First-principles data

Q: What does DFT (r2SCAN) give for cubic ZrTaMnFe (F-43m, cubic)?
A: The occupation n_3d per Fe atom is 6.9 and the mean energy of the filled iron 3d states measured from the Fermi level is -1.92 eV.

Q: What does r2SCAN+rVV10 give for monoclinic Sc2OBr3 (C2/m, monoclinic)?
A: The occupation n_3d per Sc atom is 1.5, the occupied Sc 3d band center relative to the valence band maximum is -4.14 eV, the occupation n_2p per O atom is 4.9, the occupied O 2p band center relative to the valence band maximum is -6.17 eV, the occupation n_4p per Br atom is 5.4 and the occupied Br 4p band center relative to the valence band maximum is -4.46 eV.

Q: What does DFT (r2SCAN) give for monoclinic Sc2Ga2Al3 (C2/m, monoclinic)?
A: The occupation n_3d per Sc atom is 1.9, the mean energy of the filled scandium 3d states measured from the Fermi level is -1.64 eV, the occupation n_4s per Ga atom is 1.0, the mean energy of the filled gallium 4s states measured from the Fermi level is -6.95 eV, the occupation n_4p per Ga atom is 2.5 and the mean energy of the filled gallium 4p states measured from the Fermi level is -3.14 eV.

Q: What does r2SCAN+rVV10 give for triclinic SrAg2SnSe3S (P1, triclinic)?
A: The occupation n_4d per Ag atom is 9.8, the occupied Ag 4d band center relative to the valence band maximum is -4.52 eV, the occupation n_5s per Sn atom is 1.2, the occupied Sn 5s band center relative to the valence band maximum is -9.59 eV, the occupation n_5p per Sn atom is 2.1 and the occupation n_4p per Se atom is 4.8.

Task: estimate the r2SCAN+rVV10 result for pyrite-type MgTe2 (Pa-3).
Answer: occupation n_5s per Te atom 1.9, occupied Te 5s band center relative to the valence band maximum -10.87 eV, occupation n_5p per Te atom 4.7 and occupied Te 5p band center relative to the valence band maximum -2.42 eV

Q: What does r2SCAN+rVV10 give for KCuMnTe3 (P21/m)?
A: The occupation n_3p per K atom is 6.0, the mean energy of the filled potassium 3p states measured from the Fermi level is -14.53 eV, the occupation n_3d per Cu atom is 9.8, the mean energy of the filled copper 3d states measured from the Fermi level is -2.61 eV, the occupation n_3d per Mn atom is 5.5 and the mean energy of the filled manganese 3d states measured from the Fermi level is -3.53 eV.

Q: What does r2SCAN+rVV10 give for orthorhombic Ba3BAsS7 (Pnma, orthorhombic)?
A: The occupation n_3p per S atom is 4.9 and the occupied S 3p band center relative to the valence band maximum is -2.02 eV.

Task: estimate the DFT (r2SCAN) result for tetragonal V5Mo4Rh (P4/mmm, tetragonal).
Answer: occupation n_3d per V atom 3.8, mean energy of the filled vanadium 3d states measured from the Fermi level -1.93 eV, occupation n_4d per Mo atom 5.4, mean energy of the filled molybdenum 4d states measured from the Fermi level -2.34 eV, occupation n_4d per Rh atom 8.3 and mean energy of the filled rhodium 4d states measured from the Fermi level -3.60 eV

Task: estimate the DFT (r2SCAN) result for tetragonal Ca2Pd4Sn3Bi (P-4m2, tetragonal).
Answer: occupation n_6s per Bi atom 1.8, mean energy of the filled bismuth 6s states measured from the Fermi level -11.24 eV, occupation n_6p per Bi atom 3.4 and mean energy of the filled bismuth 6p states measured from the Fermi level -3.37 eV

Task: estimate the DFT (r2SCAN) result for trigonal InAlRuO6 (P-31c, trigonal).
Answer: occupation n_5s per In atom 0.5, mean energy of the filled indium 5s states measured from the Fermi level -5.76 eV, occupation n_5p per In atom 0.7, mean energy of the filled indium 5p states measured from the Fermi level -4.24 eV, occupation n_3p per Al atom 0.6 and mean energy of the filled aluminum 3p states measured from the Fermi level -4.46 eV

Task: estimate the DFT (r2SCAN) result for Zr2Zn3 (Fdd2).
Answer: occupation n_4d per Zr atom 3.5, mean energy of the filled zirconium 4d states measured from the Fermi level -1.42 eV, occupation n_3d per Zn atom 9.9 and mean energy of the filled zinc 3d states measured from the Fermi level -7.20 eV

Task: estimate the DFT (r2SCAN) result for monoclinic Ca2Pt2Au (C2/c, monoclinic).
Answer: occupation n_5d per Pt atom 9.4, mean energy of the filled platinum 5d states measured from the Fermi level -2.84 eV, occupation n_5d per Au atom 9.8 and mean energy of the filled gold 5d states measured from the Fermi level -4.59 eV

Task: estimate the r2SCAN+rVV10 result for Rb2AgInCl6 double perovskite (Fm-3m).
Answer: occupation n_4p per Rb atom 6.0, occupied Rb 4p band center relative to the valence band maximum -9.79 eV, occupation n_4d per Ag atom 9.9, occupied Ag 4d band center relative to the valence band maximum -2.00 eV, occupation n_5s per In atom 0.8 and occupied In 5s band center relative to the valence band maximum -7.31 eV

Q: What does DFT (r2SCAN) give for GdBi2O4At (P4/mmm)?
A: The occupation n_5d per Gd atom is 1.1, the occupied Gd 5d band center relative to the valence band maximum is -3.85 eV, the occupation n_4f per Gd atom is 7.1, the occupied Gd 4f band center relative to the valence band maximum is -3.47 eV, the occupation n_6s per Bi atom is 1.7 and the occupied Bi 6s band center relative to the valence band maximum is -9.32 eV.

Task: estimate the r2SCAN+rVV10 result for K2MnZr2S6 (C2/m).
Answer: occupation n_3p per K atom 6.0, occupied K 3p band center relative to the valence band maximum -13.71 eV, occupation n_3d per Mn atom 5.3, occupied Mn 3d band center relative to the valence band maximum -2.53 eV, occupation n_4d per Zr atom 2.6 and occupation n_3p per S atom 4.9

Q: What does r2SCAN+rVV10 give for rhombohedral SrMg3Cl8 (R-3m, rhombohedral)?
A: The occupation n_3p per Cl atom is 5.8 and the occupied Cl 3p band center relative to the valence band maximum is -1.32 eV.